crystal	symmetry	system	theory	remark	result
parallel-plate capacitor of wurtzite-type AlN(0001) with both Ir(110) plates grounded	-	8-cation-layer monodomain film, abrupt interfaces, face-centered cubic iridium strained to match, polarization pointing from the first layer to the last	r²SCAN+rVV10	not checked against measurements	layer-resolved density of states at EF for cation layer 1 0.016 per eV per cation; layer-resolved density of states at EF for cation layer 2 0.0012 per eV per cation; layer-resolved density of states at EF for cation layer 3 0.00015 per eV per cation; layer-resolved density of states at EF for cation layer 4 2.5e-05 per eV per cation; layer-resolved density of states at EF for cation layer 5 8.3e-05 per eV per cation; layer-resolved density of states at EF for cation layer 6 0.00074 per eV per cation
HCl-mediated Ge–O bond scission in the GeO2 model cluster GeF3-OGe(OH)3 in water	-	3 additional explicit water molecules, 1 M preassociated etchant, associative pathway	PBE0-D3(BJ)/SMD//B3LYP-D4	this method missed its lab check	free energy of the adduct INT4 relative to the isolated reactants at 25 °C -20.8 kJ/mol; relative Gibbs energy of transition state 5 (Ge–O scission, 25 °C, separated reactants = 0) -11.6 kJ/mol; Gibbs free energy of the product complex relative to the separated reactants at 25 °C -28.2 kJ/mol
an isolated pair of neutral Sb and Re atoms	-	lowest electronic state found, relative to the separate atoms	scalar-relativistic CCSD(T)	not checked against measurements	interaction potential at an internuclear distance of 0.45 Å 5779.3 eV; interaction potential at an internuclear distance of 1 Å 298.0 eV
gas-phase silylation Pt(MeCp)(CH3)3 + SiH4 → Pt(MeCp)(SiH3)(CH3)2 + CH4	-	-	PBE0-D3(BJ) on a saddle from the learned potential OrbMol-v2	not checked against measurements; DFT didn't confirm this saddle	electronic energy of the singlet transition state relative to the separated reactants 116.5 kJ/mol
gas-phase insertion reaction of SiF2 with SiCl4 giving SiCl3SiClF2	-	-	transition-state theory with Eckart tunneling on r²SCAN-D4//ωB97X-D3(BJ)	the same calculation in ωB97M-V missed its lab check on rates; may be far slower at low pressure	log₁₀[k∞(100 °C)/(cm³ molec⁻¹ s⁻¹)] -21.4; log₁₀[k∞(200 °C)/(cm³ molec⁻¹ s⁻¹)] -19.9; log₁₀[k∞(300 °C)/(cm³ molec⁻¹ s⁻¹)] -18.9; log₁₀[k∞(400 °C)/(cm³ molec⁻¹ s⁻¹)] -18.1
clean Cu(111)	-	surface Cu atom (bonded to 9 Cu, and to 2 Ge of the adsorbate; 0.2 Å above the adsorbate-free surface's top heavy atom) beside intact adsorbed Ge2H6, surface coverage 1.14 nm⁻²	RPBE ΔSCF on r²SCAN+rVV10 geometries	its lab check passed, but had no case like this; partly dissociated, with a bond stretched by over 18%; at best metastable, as a reacted form is lower	binding energy of the Cu 2p3/2 photoemission line (zero at the Fermi level, calibrated using one measured line) 933.18 eV; copper 2p3/2 core-electron binding energy shift (ΔCEBE) from the same level in the substrate 0.37 eV
GeClBr⁺ + Br + 2e⁻ channel in electron ionization of gaseous GeClBr2	-	-	PBE0-D3(BJ)//ωB97X-D3(BJ)	not checked against measurements	0 K thermochemical limit for the reaction 11.33 eV
aqueous ligand exchange reaction [HfF2(OH)4]²⁻ + HF → [HfF3(OH)3]²⁻ + H2O	-	-	ωB97M-V/SMD//B3LYP-D4 with no outer waters	not checked against measurements, and ωB97M-V/SMD's mean absolute error on binding constants is 8.1 log units	logarithmic equilibrium constant log K at 25 °C 12.2; standard molar Gibbs energy of reaction at 25 °C -69.4 kJ/mol
TiCl4 on GaN(10-10) (F on every top Ga, H on every top N, one each)	-	intact molecule, surface coverage 1.01 nm^-2	r²SCAN+rVV10	at best metastable, as a reacted form is lower in r2SCAN+rVV10	minimum Ti-F distance between adsorbate Ti and surface F 2.21 angstrom; shortest hydrogen bond donated by surface N-H groups, H···Cl distance 2.42 angstrom; largest change in Ti-Cl bond length on adsorption 0.146 angstrom
Ta2C	P-3m1	H trapped at a vacancy of C	PBEsol on rescaled r²SCAN geometries	not checked against measurements	base-10 logarithm of the number of vacancies per host atom needed to bind half of the hydrogen atoms at 100 °C -6.0; base-10 logarithm of the number of vacancies per host atom needed to bind half of the hydrogen atoms at 400 °C -3.5; base-10 logarithm of the number of vacancies per host atom needed to bind half of the hydrogen atoms at 800 °C -2.4
reaction Ti(CH3NCH2)(N(CH3)2)2(Cp)* → Ti(N(CH3)2)2(Cp)* + CH3NCH2* on Si-terminated C49-TiSi2(021) (axes a < c < b)	-	-	harmonic transition-state theory on optB88-vdW//rev-vdW-DF2	the same calculation in rev-vdW-DF2 missed its lab check on barriers	log10(kf/s⁻¹) at 200 °C 1.2; log10(kf/s⁻¹) at 300 °C 3.2; log10(kf/s⁻¹) at 400 °C 4.5; log10(k_rev/s⁻¹) at 300 °C, per site at unit coverages -2.5
non-crystalline InGaZnO4 formed by cooling at 3 kelvin per picosecond	-	O atom (bonded to 1 In, 1 Ga and 1 Zn; 2.74 Å from the defect) at interstitial H (charge +1; as a hydroxyl; nearest metals In at 2.6 Å, Zn at 2.6 Å, In at 2.6 Å, Ga at 2.7 Å and Zn at 2.9 Å)	HSE06 on r²SCAN geometries	such values missed their lab check; a learned potential made the glass; includes a lasting rearrangement of the glass	¹⁷O quadrupolar coupling constant C_Q 5.16 MHz
sapphire (aluminum(III) oxide)	-	palladium replacing aluminum (Pd_{Al}), overall spin moment 0 μB when the defect charge is +1, 1 μB when it is 0	HSE06	-	(+/0) donor level above the valence band 2.93 eV; donor ionization energy (+/0) 5.18 eV
an isolated pair of neutral He and Fe atoms	-	lowest electronic state found, spin-unrestricted	scalar-relativistic Hartree-Fock	unlike r2SCAN's	number of excess majority-spin electrons at a distance of 0.7 Å 2; number of excess majority-spin electrons at a distance of 1.1 Å 4; number of excess majority-spin electrons at a distance of 1.2 Å 4
amorphous HfO2 on amorphous In3GaZn2O8	-	N on O's site with added H (charge +3; spin moment 1 μB; 1.8 Å into the amorphous In3GaZn2O8 from the interface; nearest its centre are Zn at 1.1 Å, O at 1.5 Å and H at 1.9 Å) in a stack	PBEsol on HSE06 geometries	atoms' shifts narrowly missed their lab check; one small model of the interface; includes a wider rearrangement of the stack; atoms move off their sites; a lower structure may be missing	defect-induced initial-state O 1s binding-energy shift for one atom 3.0 Å from the defect center (2nd highest value among 3 site types at that distance) 0.71 eV; initial-state O 1s core-electron binding energy shift (ΔCEBE) induced by the defect on one atom lying 3.0 Å from its centre, the highest in value of 3 classes at that radius 2.39 eV; initial-state Hf 4f BE with the defect minus that without it, for one atom 3.1 Å from the defect center 0.32 eV; initial-state In 3d BE with the defect minus that without it, for one atom 3.2 Å from the defect center 0.43 eV; initial-state O 1s BE with the defect minus that without it, for one atom 3.6 Å from the defect center 0.20 eV; initial-state O 1s BE with the defect minus that without it, for one atom 3.7 Å from the defect center 0.81 eV
Cd single atom on freestanding graphene with a V6 hole (one C6 ring removed) edged by 6 substitutional O atoms	-	-	HSE06+rVV10 on r²SCAN+rVV10 geometries	the same calculation in r2SCAN+rVV10 missed its lab check	E_bind at the most favourable binding site, free-atom reference, positive when bound 0.20 eV; saddle-point energy for passing through, measured from the free-atom limit 0.50 eV; energy change from an adatom on the pristine sheet to the most stable site -0.02 eV; transition-state energy for passing through the sheet, relative to an adatom on the pristine sheet 0.68 eV